First-principles data

With r2SCAN meta-GGA, we obtain for K3Li3P2 (space group R-3m) a static dielectric constant of 14.
With DFT (PBEsol), we obtain for KC2O2 (space group C2/m, monoclinic) a static dielectric constant of 5.
Calculations on Cd2SnSiP4 (space group I-4, tetragonal) with r2SCAN meta-GGA yield a static dielectric constant of 13.
With r²SCAN+D4, we obtain for SbAsP6 (space group R3, rhombohedral) (remark: doubtful) a static dielectric constant of 19.
Calculations on Mg2Cd3S4Se (space group Imm2) (-0.75% biaxial strain in the (001) plane) with DFT (PBEsol) yield a static dielectric constant of 8.
Calculations on YMoN3 (space group Ama2) with DFT (PBEsol) (remark: doubtful) yield a static dielectric constant of 26.
With r2SCAN meta-GGA, we obtain for Cu2CdSiO4 (space group C2/m, monoclinic) (with the lattice vectors of Cu2ZnSiO4) a static dielectric constant of 10.
Calculations on MgSc2HfO6 (space group R3, rhombohedral) with r2SCAN meta-GGA yield a static dielectric constant of 17.
With DFT (PBEsol), we obtain for Ba3Sr3P3ICl2 (space group Cm, monoclinic) (remark: doubtful) a static dielectric constant of 16.
With r2SCAN meta-GGA, we obtain for BaMgHfSe4 (space group P4/nbm, tetragonal) a static dielectric constant of 7.
Calculations on MgCd2S3 (space group P-3m1, trigonal) with DFT (PBEsol) yield a static dielectric constant of 24.
With r2SCAN meta-GGA, we obtain for Rb2CaCd2O4 (space group C2/m) a static dielectric constant of 9.
With DFT (PBEsol), we obtain for AgZnAsS4 (space group I-4, tetragonal) a static dielectric constant of 11.
Calculations on Ga2Al2PSb2As (space group C2, monoclinic) with r2SCAN meta-GGA (remark: doubtful) yield a static dielectric constant of 13.
With r2SCAN meta-GGA, we obtain for Li2InGaSe4 (space group I-4, tetragonal) a static dielectric constant of 8.
With DFT (PBEsol), we obtain for Cd2Sb2O7 (space group Fd-3m) (remark: doubtful: two programs disagree under PBEsol) a static dielectric constant of 15.